Simulation summary

Calculations on a free-standing (001) film of 6 cation layers cut from tetragonal (P42/nmc) ZrO2 (indexed on a 3.6 × 3.6 × 5.2 Å cell, at +3% biaxial strain, bare, held to its symmetry) with r²SCAN+rVV10 (remark: not checked against measurements; keeps its phase only while its symmetry is held) yield an E − E_min (E_min: lowest energy found for this film) of 91 meV per cation.